Within RPBE ΔSCF on r2SCAN+rVV10 geometries, an F atom (bonded to Si, and to Ru of the surface) of intact adsorbed SiMe3F on 0.25 ML O(hcp)/Ru(0001)-(2×2) (θ = 0.99 nm⁻²) (remark: its lab check passed, but had no case like this) is found to have a F 1s core-electron binding energy (CEBE) from E_F on a scale anchored to one measured line of 686.04 eV. Within r2SCAN+rVV10//rev-vdW-DF2, CH3N* → CH2N* + H* on Mo(110) (remark: the same calculation in rev-vdW-DF2 missed its lab check) is found to have an activation energy from the adsorbed reactant of 0.47 eV. SnAgLi2 (F-43m) (J ⟂ [10-1] within the (111) surface plane, single crystal, Fuchs-Sondheimer-type diffuse surfaces with p = 0) was studied in r2SCAN + a Boltzmann size-effect model (remark: not checked against measurements; its bulk resistivity comes from a calculation that missed its lab check), where its square-wire resistivity at 295 K and 5 nm linewidth equals 33.0 μΩ·cm, its square-wire resistivity at 295 K and 10 nm linewidth equals 20.8 μΩ·cm and its square-wire resistivity at 295 K and 20 nm linewidth equals 14.7 μΩ·cm. Within HSE06 at r2SCAN's lattice, B on Al's site next to Be on Al's site in wurtzite AlN (P63mc) (charge -1, C1 symmetry, local vibrational mode: the only one, in a phonon gap) (remark: its lab check passed, but had no case like this) is found to have a harm. freq. of 597 1/cm. The reaction Al(NH3)* + NH3(g) → Al(NH3)2* at a top Al atom (originally bonded to 4 F and 2 O) on AlOF (amorphous) (restructured surface, 1.39 nm² supercell) was studied in r2SCAN+rVV10 (remark: not checked against measurements; a state may be metastable; one site of one small amorphous model), where its ligand-uptake reaction energy equals -0.28 eV. Within harmonic transition-state theory on optB88-vdW//rev-vdW-DF2, the reaction Hf(N(CH3)2)3(NH2)* → Hf(N(CH3)2)3* + NH2* on Hf/N-terminated HfN(100) (remark: the same calculation in rev-vdW-DF2 missed its lab check on barriers) is found to have a log10 of the rate constant of the forward reaction in s⁻¹ at 200 °C of 1.5, a log10 of the rate constant of the forward reaction in s⁻¹ at 300 °C of 3.6 and a log10 of the rate constant of the forward reaction in s⁻¹ at 400 °C of 5.2. Within r2SCAN on r2SCAN+rVV10 geometries, a substrate-free HfO2 film with a thickness of 7 cation layers, cut parallel to the (001) plane of the polar Pca21 crystal (polar c axis, bare surfaces, positive and negative faces defined by the polarization before relaxation) (remark: not checked against measurements) is found to have a polymorph energy of the bulk from which the slab was cut, measured from the monoclinic (P21/c) bulk of 61.7 meV per cation. vanadium substituting for Mo next to a vacancy of S in an isolated, free-standing 2H-MoS2 monolayer was studied in HSE06, where its highest accessible stable charge state q equals 0.00 e and its most negative thermodynamically stable charge equals -1 e. Within PBEsol, pseudomorphic Co on V(110) (remark: the same calculation in r2SCAN+rVV10 missed its lab check on wetting) is found to have a differential formation energy per atom of monolayer 1, unstrained bulk metal reference (wetting if negative) of -0.17 eV, an energy per atom to add ML 2, referenced to strain-free bulk metal of 0.28 eV, a Δγ = (E_ML/sub − E_sub − N E_bulk)/A of -0.45 J/m2, an E_b(1 ML) = (E_slab + N E_atom − E_ML/slab)/N of 5.99 eV and a ΔE_bury per atom (first ML beneath one substrate layer) of 0.20 eV. The close-packed A-type step (square microfacet) on the N-terminated (111) surface of titanium nitride (Fm-3m) (unreconstructed single-layer step, vicinal (335) surface, terrace width 9.5 Å, second most stable edge termination in PBEsol at mid-range chemical potentials, lowest-coordinated atom Ti (CN 3), deficit of 1.3 N atoms per period relative to bulk and terraces) was studied in PBEsol (remark: the same calculation in r2SCAN+rVV10 missed its lab check; the unreconstructed terrace may be unstable against steps), where its step formation energy per period at chemical potentials midway between the elemental limits equals -814 meV, its E_step per unit length (μ midway between the pure-element limits) equals -273.5 meV/Å, its E_step per period (Ti-rich, μ_Ti = μ of pure Ti) equals -3406 meV and its E_step per period (N-rich, μ_N = μ of pure N) equals 1777 meV. One triplet O2 molecule in Si2N2O in the amorphous state (at one cell's bottleneck, in a ring of 6 Si, 5 N and 1 O atoms, centred 1.85 Å from the nearest atom of the undisturbed glass, closest contact O to N 2.36 Å) was studied in r2SCAN+rVV10 (remark: a learned potential made the glass; the search can miss sites where the gas takes an electron or reacts; for the intact gas, which may also react with the glass), where its length of the diffusive jump over the energy barrier equals 4.2 angstrom, its maximum net displacement of a glass atom in the jump over the barrier equals 0.3 angstrom, its E_TS − E(shallower site) for that single hop at coarser settings equals 0.40 eV and its saddle-point energy of that single hop relative to its lower-energy endpoint (lower-precision settings) equals 2.46 eV. The reaction [S]* + AlMe3 → Me* + [S]AlMe2* (AlMe3 = trimethylaluminium) at a full inhibitor layer of butanethiol (bound by BuSH → C4H9* + S* + ½ H2; 2.7 per nm²) on bare W(110) (1.48 nm² cell) was studied in r2SCAN+rVV10, where its atoms-in-molecules (AIM) charge of the reacting W atom at the transition state equals 0.17 e, its atoms-in-molecules (AIM) charge of the reacting S atom at the transition state equals -1.19 e, its atoms-in-molecules (AIM) charge of the reacting Al atom at the transition state equals 2.34 e and its atoms-in-molecules (AIM) charge of the reacting C atom at the transition state equals -0.72 e. nitrogen adatom on a clean rhodium (111) surface (θ = 1.01 nm⁻²) was studied in vdW-DF2, where its shortest N-Rh bond length between adsorbate and surface equals 1.93 angstrom. Interstitial Al in Al5Mo (R-3c) was studied in LAK + defect scattering theory (remark: not checked against measurements; a host atom left its site as it relaxed; may depend on the cell's size; another form has nearly the same energy; may not be converged with the cell's size), where its Tr(Δρ_0)/(3c) (c → 0) equals 22.6 μΩ cm per at.%. Within B2GP-PLYP-D3(BJ)//ωB97X-D3(BJ), gaseous BiMe2 (name: dimethylbismuth) (remark: not checked against measurements) is found to have a VIE of 7.16 eV, an EA (vertical) of 0.74 eV, an EA_ad of 0.86 eV and an anion VDE of 0.83 eV. Within HSE06, polar orthorhombic (Pca21) ZrO2 with La on 6.25% of the cation sites and compensating vacancies on 1.56% of the O sites (stress-free, one quasi-random Zr30La2O63 cell) is found to have a mean static relative permittivity at constant strain of 26.2, a clamped static relative permittivity along a (long axis) of 22.2, a clamped static relative permittivity along b of 27.4 and a static relative permittivity ε_r along the polar c-axis at constant strain of 28.9.